Computed values

SnHg2Br6 [P-1, #2] by r²SCAN+rVV10 → formation enthalpy -0.6 eV/atom